Q: What does DD-r²SCAN give for a vacancy on the Hf sublattice in hafnon (HfSiO4) (net magnetization 0 μB (q = 0), 1 μB (q = -1)) (remark: a lower electronic state was found; one charge is never the lowest (negative U); one vibration describes it poorly; such values missed their lab check)?
A: The Huang Rhys factor (charge 0, from the geometry of charge -1) is 33, the effective phonon energy (charge 0, along the 0/-1 configuration coordinate) is 98 meV, the Huang Rhys factor (charge -1, from the geometry of charge 0) is 150 and the effective phonon energy (charge -1, along the 0/-1 configuration coordinate) is 32 meV.

Task: estimate the HSE06 result for interstitial Na in alpha-quartz SiO2 (space group P3221) (net spin 1 μB at charge 0 and 0 μB at charge -1, in a metastable form at charge -1) (remark: one charge is never the lowest (negative U); one vibration describes it poorly; such values missed their lab check).
Answer: Huang Rhys factor (charge 0, from the geometry of charge -1) 94, effective phonon energy (charge 0, along the 0/-1 configuration coordinate) 34 meV, Huang Rhys factor (charge -1, from the geometry of charge 0) 35, effective phonon energy (charge -1, along the 0/-1 configuration coordinate) 50 meV and emission width at 0 K (hole capture at charge -1) 0.62 eV

Q: What does r2SCAN give for interstitial F in wurtzite GaN (space group P63mc) (net spin 0 μB at charge +1 and 1 μB at charge 0) (remark: one charge is never the lowest (negative U); one vibration describes it poorly; from an extrapolated curve; such values missed their lab check)?
A: The Huang Rhys factor (charge +1, from the geometry of charge 0) is 36 and the Huang Rhys factor (charge 0, from the geometry of charge +1) is 97.

Task: estimate the HSE06 result for the H–P complex (H_i–P_Si) in 4H-SiC (Si k-site, spin moment 0 μB at q = +2, 1 μB at q = +1, not the ground-state structure at q = +1 but a metastable one) (remark: one charge is never the lowest (negative U); it has rearranged away from the named sites; the pair isn't bound at some charges; one vibration describes it poorly; from an extrapolated curve; such values missed their lab check).
Answer: Huang Rhys factor (charge +1, from the geometry of charge +2) 14

Q: What does HISS give for S on a lattice site in diamond-cubic Ge (net magnetization 1 μB (q = +1), 0 μB (q = 0)) (remark: it has rearranged away from the named sites; one vibration describes it poorly; such values missed their lab check)?
A: The Huang Rhys factor (charge +1, from the geometry of charge 0) is 36, the effective phonon energy (charge +1, along the +1/0 configuration coordinate) is 15 meV, the Huang Rhys factor (charge 0, from the geometry of charge +1) is 16 and the effective phonon energy (charge 0, along the +1/0 configuration coordinate) is 15 meV.

Q: What does HSE06 give for a N interstitial defect in monoclinic HfO2 (total spin moment of 0 μB in the +1 charge state and 1 μB in the 0 charge state, with a metastable structure in the +1 charge state) (remark: a lower electronic state was found; one vibration describes it poorly; such values missed their lab check)?
A: The Huang Rhys factor (charge +1, from the geometry of charge 0) is 47, the effective phonon energy (charge +1, along the +1/0 configuration coordinate) is 43 meV and the effective phonon energy (charge 0, along the +1/0 configuration coordinate) is 32 meV.

Q: What does r2SCAN give for the vacancy–Ga complex (V_O–Ga_Zn) in ZnGaInO4 (space group No. 10) (with an ordered cation distribution, O site with local environment 3 In + 1 Zn, mean neighbour distance 2.12 Å, net spin moment 1 μB when the charge is +2 and 0 μB when it is +1, in a metastable geometry when it is +1) (remark: one charge is never the lowest (negative U); the pair isn't bound at some charges; one vibration describes it poorly; from an extrapolated curve; such values missed their lab check)?
A: The Huang Rhys factor (charge +1, from the geometry of charge +2) is 32.

Q: What does r2SCAN give for an Au interstitial defect in diamond cubic Si (space group No. 227) (net magnetization 0 μB (q = +1), 1 μB (q = 0)) (remark: one charge is never the lowest (negative U); one vibration describes it poorly; such values missed their lab check)?
A: The Huang Rhys factor (charge +1, from the geometry of charge 0) is 28, the effective phonon energy (charge +1, along the +1/0 configuration coordinate) is 6 meV and the effective phonon energy (charge 0, along the +1/0 configuration coordinate) is 8 meV.

Q: What does r2SCAN give for a Pt interstitial defect in beta-Si3N4 (net magnetization 1 μB (q = +1), 0 μB (q = 0)) (remark: one vibration describes it poorly; such values missed their lab check)?
A: The Huang Rhys factor (charge +1, from the geometry of charge 0) is 80, the effective phonon energy (charge +1, along the +1/0 configuration coordinate) is 10 meV, the Huang Rhys factor (charge 0, from the geometry of charge +1) is 90, the effective phonon energy (charge 0, along the +1/0 configuration coordinate) is 13 meV and the emission width at 0 K (electron capture at charge +1) is 0.41 eV.

Task: estimate the DD-r²SCAN result for Se on O's site in alpha-Al2O3 (space group R-3c) (net spin 0 μB at charge +2 and 1 μB at charge +1) (remark: one charge is never the lowest (negative U); a lower electronic state was found; one vibration describes it poorly; such values missed their lab check).
Answer: Huang Rhys factor (charge +2, from the geometry of charge +1) 60, effective phonon energy (charge +2, along the +2/+1 configuration coordinate) 38 meV, Huang Rhys factor (charge +1, from the geometry of charge +2) 96, effective phonon energy (charge +1, along the +2/+1 configuration coordinate) 27 meV and emission width at 0 K (electron capture at charge +2) 0.70 eV

Q: What does HISS give for the vacancy–Sb complex (V_Ge–Sb_Si) in zincblende Si0.5Ge0.5 (space group No. 216) (chemically ordered alloy, total spin moment of 0 μ_B in the -1 charge state and 1 μ_B in the -2 charge state) (remark: it has rearranged away from the named sites; the same atoms are lower as another defect; a lower electronic state was found; one vibration describes it poorly; such values missed their lab check)?
A: The Huang Rhys factor (charge -1, from the geometry of charge -2) is 2.4, the effective phonon energy (charge -1, along the -1/-2 configuration coordinate) is 11 meV, the Huang Rhys factor (charge -2, from the geometry of charge -1) is 37, the effective phonon energy (charge -2, along the -1/-2 configuration coordinate) is 10 meV and the emission width at 0 K (electron capture at charge -1) is 0.06 eV.

Q: What does HISS give for a H interstitial defect in monoclinic ZrO2 (space group No. 14) (total spin moment of 1 μB in the 0 charge state and 0 μB in the -1 charge state, with a metastable structure in the 0 charge state) (remark: one charge is never the lowest (negative U); one vibration describes it poorly; such values missed their lab check)?
A: The Huang Rhys factor (charge 0, from the geometry of charge -1) is 42, the effective phonon energy (charge 0, along the 0/-1 configuration coordinate) is 39 meV, the Huang Rhys factor (charge -1, from the geometry of charge 0) is 37, the effective phonon energy (charge -1, along the 0/-1 configuration coordinate) is 52 meV and the emission width at 0 K (electron capture at charge 0) is 0.63 eV.

Q: What does HISS give for C on the O site in beta-Ga2O3 (O site with Ga coordination number 3 and average bond distance 1.87 Å, supercell moment 0 μB for charge 0, 1 μB for charge -1) (remark: one vibration describes it poorly; such values missed their lab check)?
A: The Huang Rhys factor (charge 0, from the geometry of charge -1) is 23, the effective phonon energy (charge 0, along the 0/-1 configuration coordinate) is 73 meV and the effective phonon energy (charge -1, along the 0/-1 configuration coordinate) is 37 meV.

Task: estimate the HSE06 result for Pt on the Hf site in ordered Hf0.5Zr0.5O2 (space group No. 7) (total spin moment of 1 μB in the -1 charge state and 0 μB in the -2 charge state, with a metastable structure in the -2 charge state) (remark: one vibration describes it poorly; such values missed their lab check).
Answer: Huang Rhys factor (charge -1, from the geometry of charge -2) 42, effective phonon energy (charge -1, along the -1/-2 configuration coordinate) 29 meV, Huang Rhys factor (charge -2, from the geometry of charge -1) 43, effective phonon energy (charge -2, along the -1/-2 configuration coordinate) 30 meV and emission width at 0 K (electron capture at charge -1) 0.52 eV

Q: What does HISS give for a vacancy on the In sublattice in CuAu-I ordered In0.5Ga0.5As (space group No. 115) (net magnetization 1 μB (q = 0), 2 μB (q = -1)) (remark: one vibration describes it poorly; from an extrapolated curve; such values missed their lab check)?
A: The Huang Rhys factor (charge 0, from the geometry of charge -1) is 17.

Task: estimate the DD-r²SCAN result for a vacancy on the Si sublattice in sinoite (Si2N2O) (total spin moment of 0 μB in the -2 charge state and 1 μB in the -3 charge state, with a metastable structure in the -2 charge state) (remark: a lower electronic state was found; one vibration describes it poorly; such values missed their lab check).
Answer: Huang Rhys factor (charge -2, from the geometry of charge -3) 36, effective phonon energy (charge -2, along the -2/-3 configuration coordinate) 57 meV, Huang Rhys factor (charge -3, from the geometry of charge -2) 170 and effective phonon energy (charge -3, along the -2/-3 configuration coordinate) 24 meV